Computed values

With DFT (r2SCAN), we obtain for sulvanite Cu3NbTe4 in P-43m a density of 6.22 g/cm³, a formation energy with respect to competing phases of -108 meV per atom and an energy of cohesion of 3.76 eV/atom.